Computed values

One impact of a neutral 50 eV Ar atom on α-cristobalite SiO2(101) bearing 2.4 trimethylsiloxy groups and 2.4 OH per nm² (incident along the normal, on a line that passes 1.79 Å from H 0.4 Å above the top and 1.19 Å from H 0.1 Å below the top, slab at 0 K, at the moment of the greatest force on the projectile) was studied in r²SCAN molecular dynamics (remark: one trajectory, not a mean), where its net force on the projectile equals 51.9 eV/Å, its internuclear distance between the projectile and the closest Si atom equals 1.52 Å and its kinetic energy carried by the projectile equals 14.28 eV.
One impact of a neutral 15 eV Ar atom on clean TiN(100) (incident along the normal, on a line that passes 1.08 Å from N at the top and 1.12 Å from Ti 0.2 Å below the top, slab at 0 K, at the moment of the greatest force on the projectile) was studied in r²SCAN molecular dynamics (remark: one trajectory, not a mean), where its net force on the projectile equals 21.8 eV/Å, its internuclear distance between the projectile and the closest Ti atom equals 1.81 Å, its projectile depth below the topmost host atom (negative if above) equals -1.14 Å and its kinetic energy carried by the projectile equals 2.57 eV.
One impact of a neutral 5 eV O atom on freestanding 1L h-BN (incident along the normal, aimed at a point 0.1 Å from the highest B atom, on a line that passes 0.10 Å from B at the top and 1.38 Å from N at the top, slab at 0 K, at the moment of the greatest force on the projectile) was studied in r²SCAN molecular dynamics (remark: one trajectory, not a mean), where its net force on the projectile equals 24.6 eV/Å, its internuclear distance between the projectile and the closest B atom equals 1.12 Å and its projectile depth below the topmost host atom (negative if above) equals -1.21 Å.
One impact of a neutral 25 eV Ar atom on rearranged form of bare β-Si3N4(0001) (incident along the normal, aimed at a point 0.1 Å from the highest Si atom, on a line that passes 0.10 Å from Si 0.6 Å below the top and 1.66 Å from N at the top, slab at 0 K, at the moment of the greatest force on the projectile) was studied in r²SCAN molecular dynamics (remark: one trajectory, not a mean), where its net force on the projectile equals 48.1 eV/Å, its internuclear distance between the projectile and the closest Si atom equals 1.49 Å, its projectile depth below the topmost host atom (negative if above) equals -0.74 Å and its kinetic energy carried by the projectile equals 6.48 eV.
One impact of a neutral 50 eV Ar atom on F-passivated 2×1 Si(100) surface with each dimer atom capped by a single F (incident along the normal, aimed at a point 0.1 Å from the middle of the widest gap between the top atoms, on a line that passes 1.89 Å from Si 1.2 Å below the top and 0.15 Å from Si 2.5 Å below the top, slab at 0 K, at the moment of the greatest force on the projectile) was studied in r²SCAN molecular dynamics (remark: one trajectory, not a mean), where its net force on the projectile equals 68.4 eV/Å, its internuclear distance between the projectile and the closest Si atom equals 1.38 Å and its kinetic energy carried by the projectile equals 17.65 eV.